First-principles data

[r²SCAN+rVV10] rock-salt MgO with 2 Ti for Mg and 4 Li for Mg in 16 formula units, lowest arrangement found, stress-free, space group C2/m (remark: not checked against measurements): Mg-site ECoN = 5.9, maximum magnesium offset with respect to its site in the ideal structure = 0.07 Å, ⟨Li–X⟩ bond length = 2.122 Å, shortest bond distance involving lithium = 2.020 Å, Li-site ECoN = 5.7, maximum lithium offset with respect to its site in the ideal structure = 0.13 Å